First-principles data

harmonic transition-state theory on r2SCAN+rVV10//rev-vdW-DF2 gives CHCHCCHCH(a) → CHCHCCHC(a) + H(a) on the Ir(100) facet (remark: the same calculation in rev-vdW-DF2 missed its lab check on barriers) a lg(k_fwd/s⁻¹) at 200 °C of 1.7, a lg(k_fwd/s⁻¹) at 300 °C of 3.8, a lg(k_fwd/s⁻¹) at 400 °C of 5.2 and a log10 of the site-normalized backward rate constant in s⁻¹ at unit coverages, 300 °C of 5.7.
harmonic transition-state theory on r2SCAN+rVV10//rev-vdW-DF2 gives the Langmuir–Hinshelwood step MoCl4* + Si* → MoCl3* + SiCl* on the (321) surface of Mo precovered with 5.4 Si per nm² (periodic surface cell of 1.11 square nanometres) (remark: the same calculation in rev-vdW-DF2 missed its lab check on clean surfaces' barriers; it may split as it lands; may be too fast, as any rise to the separated fragments isn't counted) a log₁₀(k_1/s⁻¹), forward step, per site with θ = 1 for each adsorbed reactant, T = 200 °C of 9.1, a log₁₀(k_1/s⁻¹), forward step, per site with θ = 1 for each adsorbed reactant, T = 300 °C of 9.7 and a log₁₀(k_1/s⁻¹), forward step, per site with θ = 1 for each adsorbed reactant, T = 400 °C of 10.2.
harmonic transition-state theory on RPBE//rev-vdW-DF2 predicts that the decomposition of surface-bound N2O to surface-bound NO and N on Rh(111) with 3.0 coadsorbed CH2CHCH2 per nm² (periodic surface cell of 1.01 square nanometres) (remark: the reactant is unbound in this method, so this means little) has a lg(k_fwd/s⁻¹) at 200 °C of 8.8, a lg(k_fwd/s⁻¹) at 300 °C of 9.4 and a lg(k_fwd/s⁻¹) at 400 °C of 9.9.
harmonic transition-state theory on rev-vdW-DF2 gives the reaction Ru(C2H5)Cp(CO)2* → Ru(C2H5)(CO)2* + (Cp)* on Ru(10-15) precovered with 1.8 (Cp) per nm² (1.69 nm² cell) (remark: this method missed its lab check on clean surfaces' barriers; the barrier may be far too high, as the path may not begin at the reactant's lowest pose; DFT didn't follow the whole path; may be too fast, as any rise to the separated fragments isn't counted) a lg(k_fwd/s⁻¹) at 200 °C of -1.8, a lg(k_fwd/s⁻¹) at 300 °C of 0.5, a lg(k_fwd/s⁻¹) at 400 °C of 2.1 and a log₁₀ of the reaction probability per gas-surface collision at 300 °C, without blocking by the layer of 0.0.